crystal & case & theory & remark & result \\
\hline
reaction Ru(C2H5)Cp(CO)2* → Ru(C2H5)(CO)2* + (Cp)* on Ru(0001) precovered with 7.5 NH per nm² & 1.59 nm² cell & r²SCAN+rVV10//rev-vdW-DF2 & the same calculation in rev-vdW-DF2 missed its lab check on clean surfaces' barriers & transition-state energy relative to the adsorbed reactant 2.01 eV; transition-state level on the energy profile, with the gas-phase reactant as zero -0.42 eV \\
reaction Ru(CH2C(CH)CH2)(CO)3* → Ru(CO)3* + CH2C(CH)CH2* on Ru/Si-terminated CsCl-type RuSi(110) & - & RPBE//rev-vdW-DF2 & - & transition-state energy relative to the adsorbed reactant 0.88 eV \\
reaction Ti(CH3CH(CH2)CH3)(N(CH3)2)2Cl* → Ti(N(CH3)2)2Cl* + CH3CH(CH2)CH3* on Al-terminated γ-TiAl(110) & - & r²SCAN+rVV10//rev-vdW-DF2 & the same calculation in rev-vdW-DF2 missed its lab check; the energy of spin polarization is rev-vdW-DF2's; the program warned about an electronic state; the slab's lower magnetic state isn't used & transition-state energy relative to the adsorbed reactant 0.57 eV \\
the reaction HCO* → CO* + H* on Al/Sc-terminated Al3Sc(111) & - & RPBE//rev-vdW-DF2 & - & transition-state energy relative to the adsorbed reactant 0.64 eV \\
Al(CH3CH(CH2)CH3)3F(ad) → Al(CH3CH(CH2)CH3)3(ad) + F(ad) on RuAl(100) (Al-terminated) & - & r²SCAN+rVV10//rev-vdW-DF2 & the same calculation in rev-vdW-DF2 missed its lab check; only an estimate, as no saddle converged & transition-state energy relative to the adsorbed reactant 1.96 eV \\
Al–Cl bond cleavage (Al(CH3CH(CH2)CH3)3Cl* → Al(CH3CH(CH2)CH3)3* + Cl*) on the Al/Rh termination of RhAl(110) & - & optB88-vdW//rev-vdW-DF2 & the same calculation in rev-vdW-DF2 missed its lab check; the barrier may be too low, as DFT didn't follow the whole path & transition-state energy relative to the adsorbed reactant 0.39 eV \\
cyclo[CCH(O)CHCHCH]_ad → CCHCHCHCHO_ad on the (211) surface of Rh & - & r²SCAN+rVV10//rev-vdW-DF2 & the same calculation in rev-vdW-DF2 missed its lab check; the slab's lower magnetic state isn't used & transition-state energy relative to the adsorbed reactant 0.86 eV \\
loss of one O atom from adsorbed MoO2Br2 to the Mo(110) surface, leaving MoOBr2* and O*, at an oxygen precoverage of 10.7 atoms per nm² & 1.12 nm² cell & optB88-vdW//rev-vdW-DF2 & the same calculation in rev-vdW-DF2 missed its lab check on clean surfaces' barriers; the layer rearranges into a higher form than its reference, and a lower one may exist; it may split as it lands; the layer has a lower arrangement that the search missed; the saddle has no imaginary mode on a rigid slab; an earlier saddle may be higher & transition-state energy relative to the adsorbed reactant 0.65 eV \\
breakup of surface-bound SiClCH3 into surface-bound SiCH3 and Cl fragments on (021)-oriented, Si-terminated C49 TiSi2 (crystal axes chosen so that a < c < b) & - & optB88-vdW//rev-vdW-DF2 & the same calculation in rev-vdW-DF2 missed its lab check & transition-state energy relative to the adsorbed reactant 0.30 eV \\
formation of Mo(HI)(NH)I3* from Mo(NH2)I4* on the Mo/N-terminated (001) surface of β-Mo2N & - & RPBE//rev-vdW-DF2 & only an estimate, as no saddle converged & transition-state energy relative to the adsorbed reactant 1.54 eV \\
elementary step O2* → 2 O* on the Si termination of tetragonal MoSi2(112) at a precoverage of 7.3 O nm⁻² & 1.24 nm² cell & RPBE//rev-vdW-DF2 & the surface itself rearranges; the layer rearranges into a lower form than its reference; an adsorbed state may be short-lived; it may split as it lands; the layer has a lower arrangement that the search missed; counts from the reactant's rearranged layer; the top may be too high, as its layer is in a higher form than the reactant's; may include a further rebuilding of the surface & transition-state energy relative to the adsorbed reactant 0.68 eV \\
the reaction IrHF5* → IrF5* + H* on Ir(111) & - & rev-vdW-DF2 & this method missed its lab check & transition-state energy relative to the adsorbed reactant 0.09 eV \\
loss of one Cl atom from adsorbed AlClI to the surface, forming AlI* and Cl*, on Al-terminated CuAl2(001) (θ phase) & - & optB88-vdW//rev-vdW-DF2 & the same calculation in rev-vdW-DF2 missed its lab check & transition-state energy relative to the adsorbed reactant 0.41 eV \\
reaction tmeda* → CH3N(CH2)CH2CH2N(CH3)CH3* + H* on Ni/Si-terminated NiSi(111) & tmeda: tetramethylethylenediamine & rev-vdW-DF2 & this method missed its lab check & transition-state energy relative to the adsorbed reactant 1.48 eV; transition-state level on the energy profile, with the gas-phase reactant as zero -0.25 eV \\
reaction Me-amd* → CH3NC(CH2)NCH3* + H* on Si-terminated NiSi2(111) & Me-amd: N,N'-dimethylacetamidinate & optB88-vdW//rev-vdW-DF2 & the same calculation in rev-vdW-DF2 missed its lab check & transition-state energy relative to the adsorbed reactant 1.00 eV \\
decomposition of the PF adsorbate to F and P adatoms on mixed Al/Ni-terminated NiAl(110) & - & r²SCAN+rVV10//rev-vdW-DF2 & the same calculation in rev-vdW-DF2 missed its lab check; the saddle is mainly another motion than the bond's breaking & transition-state energy relative to the adsorbed reactant 0.65 eV \\
the reaction CH2CHCHC* → CHCHCHC* + H* on Al/Ir-terminated IrAl(110) & - & RPBE//rev-vdW-DF2 & - & transition-state energy relative to the adsorbed reactant 0.72 eV \\
the reaction CHCHO* → HCO* + CH* on Cu(111) & - & r²SCAN+rVV10//rev-vdW-DF2 & the same calculation in rev-vdW-DF2 missed its lab check & transition-state energy relative to the adsorbed reactant 1.89 eV \\
CH3C(CH2)CH3* dissociation to CH3C(CH2)CH2* + H* at the (110) surface of tungsten & - & optB88-vdW//rev-vdW-DF2 & the same calculation in rev-vdW-DF2 missed its lab check & transition-state energy relative to the adsorbed reactant 0.57 eV; transition-state level on the energy profile, with the gas-phase reactant as zero -1.01 eV \\
*AlH2 → *AlH + *H on Al3Ti(110) (Al-terminated) & - & optB88-vdW//rev-vdW-DF2 & the same calculation in rev-vdW-DF2 missed its lab check & transition-state energy relative to the adsorbed reactant 0.35 eV \\